| compound | space group | system | functional | remark | formation enthalpy [eV per atom] | observed |
|---|---|---|---|---|---|---|
| Fe6NiPtB8 | C2 | - | DFT (LDA) | doubtful: it includes the strain energy of another functional's geometry | -0.40 | - |
| Li2WO4-IV | - | - | r²SCAN+D3(BJ) | - | -2.44 | Li2WO4 (R-3): formation enthalpy = -1603 kJ/mol |
| Y4SeS2 | R-3m | - | DFT-PBEsol | - | -1.77 | - |
| CoCu3Sn6 | P21/c | - | PET-OMat-S (machine-learned potential) | - | 0.02 | - |
| antiperovskite Sr3SnO | Pm-3m | - | r²SCAN+rVV10 | doubtful: it includes the strain energy of another functional's geometry | -1.76 | - |
| cubic SrAuP | P2_13 | - | SevenNet-0 (machine-learned potential) | - | -0.89 | - |
| tetragonal NiPdCu4Zn6 | I4/mmm | - | revTPSS | doubtful: it includes the strain energy of another functional's geometry | -0.20 | - |
| tetragonal Sr4CaCdP2Bi2 | P4/mmm | - | DFT-r2SCAN | - | -0.98 | - |
| monoclinic Ta3NbV | C2/m | - | DFT-HSE06 | doubtful: it includes the strain energy of another functional's geometry | 0.04 | - |
| hexagonal ThNiAl | P-62m | - | DFT-PBEsol | - | -0.60 | - |
| orthorhombic Cu7PtAu | Imm2 | - | DFT-PBEsol | - | -0.05 | - |
| monoclinic ordered SnS1.6Se0.4 | C2/m | - | r²SCAN+D3(BJ) | - | -0.56 | - |
| Cd3Hg2S5 | Imm2 | - | DFT-r2SCAN | - | -0.55 | - |
| monoclinic Sc3Au2AlZn3 | Cm | - | BLYP | doubtful: it includes the strain energy of another functional's geometry | -0.59 | - |
| tetragonal LaRhAsO | P4/nmm | - | DFT-r2SCAN | - | -2.17 | - |
| monoclinic LaY3Bi2AsTe | C2/m | - | DFT-HSE06 | - | -1.43 | - |
| RuIrCuAl | P4mm | - | DFT-r2SCAN | - | -0.21 | - |
| monoclinic CsAlSe2 | C2/c | - | DFT-PBEsol | - | -1.17 | - |
| monoclinic ordered MoSSe0.5Te0.5 | Pm | 2D slab, 1 layer thick | HSE06+D3(BJ) | doubtful: it includes the strain energy of another functional's geometry | -0.62 | - |
| Cu2LaSbO2SSe | Imm2 | - | SevenNet-l3i5+D3(BJ) (machine-learned potential) | - | -1.43 | - |
| monoclinic Sr2Pd3AuSnGe3 | Cm | - | DFT-HSE06 | doubtful: it includes the strain energy of another functional's geometry | -0.71 | - |
| rhombohedral PtNiF2 | R-3m | - | DFT-r2SCAN | - | -1.20 | - |
| monoclinic Ba3In2As4 | C2/m | - | DFT-r2SCAN | - | -1.05 | - |
| Hf3TaSe8 | P2/m | sheet, 1 layer | r²SCAN+SOC | doubtful: it includes the strain energy of another functional's geometry | -1.34 | - |